DFT results

monoclinic HfO2, Ta–N defect pair (TaHf–NO), charge 0, at a 4-fold site of O, C1 symmetry, atom: the defect's N, with 1 Ta, 3 Hf and 4 O as neighbours
functional: PBEsol at r2SCAN's lattice
single-atom (Einstein) wavenumber (stiffest axis, with all other atoms held): 697 cm-1

alpha-quartz SiO2, Na–Al defect pair (Na_i–Al_Si), charge 0, C1 symmetry, atom: the defect's Al, with 4 O as neighbours
functional: DFT (r2SCAN)
single-atom (Einstein) wavenumber (stiffest axis, with all other atoms held): 628 cm-1
single-atom (Einstein) wavenumber (middle axis, with all other atoms held): 560 cm-1
single-atom (Einstein) wavenumber (softest axis, with all other atoms held): 487 cm-1

Si, F–Zn defect pair (F_i–Zn_Si), charge +1, C1 symmetry, atom: the defect's F, with 1 Si and 1 Zn as neighbours
functional: DFT (r2SCAN)
remark: a nearby empty level may soften the modes too much
single-atom (Einstein) wavenumber (stiffest axis, with all other atoms held): 630 cm-1
single-atom (Einstein) wavenumber (middle axis, with all other atoms held): 125 cm-1
single-atom (Einstein) wavenumber (softest axis, with all other atoms held): 100 cm-1